First-principles data

## CdZnSe₂ (space group P6₃mc)
LDA+U results
electron band mass: 0.06 mₑ

## PbGe2Te2Se (space group P1)
DFT (PBEsol) results
electron band mass: 0.27 mₑ

## tetragonal germanium dioxide, under 9 GPa
PBE+SOC results
electron band mass: 0.26 mₑ

## PbSi₅N₈ (space group R3̄m)
WC results
electron band mass: 0.29 mₑ

## ZnTlGaO₄ (space group R3m)
DFT (PBEsol) results
electron band mass: 0.12 mₑ

## hexagonal Li3Sb (space group P63/mmc)
PBE+D3 results
electron band mass: 0.26 mₑ

## Ge₄S₂SeTe (space group Cm), -1.5% [001] uniaxial strain
DFT (PBEsol) results
remark: doubtful: the gap is so narrow that the bands may be inverted
electron band mass: 0.12 mₑ

## w-BN (space group P63mc)
DFT (r2SCAN) results
electron band mass: 0.41 mₑ

## Ge₃SiO₈ (space group C2/m), -2.4% [001] uniaxial strain
GLLB-SC results
electron band mass: 0.34 mₑ

## lithium thiophosphate (space group I4̄2m)
RPBE+D3 results
remark: doubtful
electron band mass: 1.22 mₑ

## KNaAgI₃ (space group Pmm2)
PBE+D3 results
electron band mass: 0.27 mₑ

## GeSi₁₁ (space group C2), +2.25% shear deformation between [100] and [010]
DFT (LDA) results
remark: doubtful: the gap is so narrow that the bands may be inverted
electron band mass: 0.34 mₑ

## monoclinic silver orthovanadate, (001) plane strained biaxially by -1.5%
DFT (PBEsol) results
electron band mass: 1.22 mₑ

## Si₃TiO₈ (space group P4̄3m)
DFT (PBEsol) results
remark: doubtful
electron band mass: 1.61 mₑ

## CsAlSeTe (space group Fmmm), +1.5% [010] uniaxial strain
optB88-vdW results
electron band mass: 0.42 mₑ

## BST50 (space group Fm3̄m)
DFT (PBE) results
electron band mass: 0.55 mₑ

## B₃Al₂Sb₅ (space group C2)
PBE+D3(BJ) results
electron band mass: 0.31 mₑ

## H₂SeO₄ (space group P2₁2₁2₁), +1% [010] uniaxial strain
r²SCAN+D3(BJ) results
electron band mass: 0.62 mₑ

## InB₂P₃ (space group R3), +2% biaxial strain in (112̄0), no Poisson relaxation
PBE+D3 results
electron band mass: 0.41 mₑ

## Rb₂SnBrClI₄ (space group I4mm)
DFT (r2SCAN) results
electron band mass: 0.31 mₑ

## Mg₃SeTe₂ (space group P3m1)
DFT (LDA) results
electron band mass: 0.18 mₑ

## InAl2GaS6 (space group R3)
revPBE results
remark: doubtful
electron band mass: 0.17 mₑ

## NaBaZrBiO₆ (space group F4̄3m), (001) plane strained biaxially by +2.4%
DFT (PBE) results
electron band mass: 0.33 mₑ

## Mg₇CdO₈ (space group P2/m)
DFT (PBE) results
electron band mass: 0.34 mₑ

## Hf₃ZrO₈ (space group I4̄2m), -3% [001] uniaxial strain
DFT (PBEsol) results
electron band mass: 0.73 mₑ

## rhombohedral bismuth ferrite, under 20 GPa
LDA+U results
electron band mass: 0.86 mₑ

## Li4AgF5 (space group C2/m), -0.75% biaxial strain in the (001) plane
DFT (PBE) results
electron band mass: 1.03 mₑ

## Hf2ZrSiO8 (space group I-4m2), -1.5% biaxial strain in the (001) plane
vdW-DF-cx results
electron band mass: 0.57 mₑ

## NbS₂Cl₂ (space group C2/m), -2.4% [100] uniaxial strain
PBE+D3(BJ) results
electron band mass: 0.90 mₑ

## SrCaSn2O6 (space group I-42m)
DFT (PBE) results
electron band mass: 0.29 mₑ

## potassium tantalate (space group Pm3̄m), (001) plane strained biaxially by -3%
DFT (r2SCAN) results
electron band mass: 0.40 mₑ
experiment: KTaO3 (Pm-3m): electron mass = 0.5 m_e (density-of-states, degenerate n-type, Schottky barrier tunnelling)

## Al₂PAs (space group R3m)
DFT (LDA) results
electron band mass: 0.33 mₑ